## sapphire (Al2O3), point defect In(Al), charge +1, spin 1/2, about C1 symmetry, nucleus: Al with 6 O at 1.82 to 2.00 Å, 1.86 Å from the atom with the most spin
PBEsol on HSE06 geometries results
²⁷Al C_Q: -3.20 MHz
spin density integrated over the atom's Voronoi cell: -0.004 electrons